Calculations on the (010) surface of C10H8O6Zn (C2/c) (ending in 2 H over 2 O) with r2SCAN+rVV10 yield a calculated band gap at the surface of 2.61 eV.
With r2SCAN, we obtain for PbTiO3 (011) (P2_1/m, #11) (terminated by Pb over O) a calculated band gap at the surface of 3.39 eV.
With r2SCAN, we obtain for PbFCl-type NdSF (100) (terminated by NdSF over NdSF) (remark: 4f levels left out) a calculated band gap at the surface of 1.66 eV.
With r2SCAN, we obtain for orthorhombic BaVS3 (010) (Cmc2_1, #36) (terminated by S over Ba) a calculated band gap at the surface of 0.70 eV.